crystal & symmetry & functional & remark & formation enthalpy [eV/atom] \\
\hline
NaLi$_{3}$Po$_{4}$Se$_{4}$S$_{4}$ & C222 & AM05 & doubtful: it includes the strain energy of another functional's geometry & -0.51 \\
TiPtGe2 & Pmc21 & r2SCAN+rVV10 & doubtful: it includes the strain energy of another functional's geometry & -0.48 \\
HfTiTaPd & P4mm & DFT-LDA & doubtful: it includes the strain energy of another functional's geometry & -0.33 \\
Ta2Mo4B3C & Amm2 & DFT-LDA & doubtful: it includes the strain energy of another functional's geometry & -0.30 \\
ordered Hf$_{0.25}$Zr$_{1.75}$O & Cm & r2SCAN meta-GGA & - & -1.96 \\
hafnium nickel silicide (Hf$_{2}$NiSi$_{2}$) & P4/mbm & DFT-LDA & doubtful: it includes the strain energy of another functional's geometry & -0.82 \\
TiV$_{3}$C$_{2}$P$_{2}$ & P3m1 & HSE06 hybrid DFT & doubtful: it includes the strain energy of another functional's geometry & -0.94 \\
Pd6Ge2Sb & P-62m & HSE06 hybrid DFT & doubtful: it includes the strain energy of another functional's geometry & -0.67 \\
tin lead oxide (SnPb$_{2}$O$_{4}$) & P1 & r2SCAN+rVV10 & - & -1.41 \\
intermetallic K$_{4}$CdBi$_{2}$ & R$\bar{3}$m & r2SCAN meta-GGA & - & -0.49 \\
LaCoBC & Cc & SCAN & doubtful: it includes the strain energy of another functional's geometry & -0.30 \\
BiSb3As4Se4 & Cm & r2SCAN+D3(BJ) & - & -0.11 \\
LaSc$_{3}$As$_{4}$Te$_{4}$ & Pm & r2SCAN meta-GGA & - & -1.19 \\
indium manganese gallium fluoride (InMnGaF$_{6}$) & P312 & r2SCAN meta-GGA & - & -2.64 \\
intermetallic MnGa$_{12}$ & Im$\bar{3}$ & HSE06 hybrid DFT & doubtful: it includes the strain energy of another functional's geometry & 0.06 \\
silver aluminum telluride (AgAlTe$_{2}$) & P2$_{1}$/c & r2SCAN meta-GGA & - & -0.39 \\